Compound  Symmetry  Case  Functional  Remark  Result
BaMg6Zn4  P-6m2  neutral Zn vacancy (9-fold site), 33-atom cell  r2SCAN meta-GGA  -  average outward relaxation of the first-neighbor shell around the defect -0.015 Å; maximum change in position of a host atom 0.192 Å
trigonal Pt3Cu2  P-3m1, #164  -  BEEF-vdW  doubtful: it includes the strain energy of another functional's geometry  formation enthalpy -0.09 eV per atom